Simulation summary

With r2SCAN, we obtain for hexagonal Ti5As3N (space group P63/mcm, hexagonal) a Re(ε) at 633 nm of -0.95 and an optical dielectric constant (imaginary part, 633 nm) of 18.